wurtzite CoO(0001) with 5.7 bridging OH per nm² (a model of cobalt's native oxide), reaction HfCl4 → HfCl3* + Cl* at a full inhibitor layer of aniline (bound by aniline + OH* → C6H6N* + H2O; 3.6 per nm²), 1.40 nm² cell, gas at 10 Pa; transition-state theory on HSE06-D3(BJ)//r2SCAN+rVV10 (remark: not checked against measurements; from a constrained structure, not a true saddle; other bonds change too; the constraint may raise the top; with estimated vibrations); log10 of the reverse rate constant in s⁻¹ (250 °C): 3.4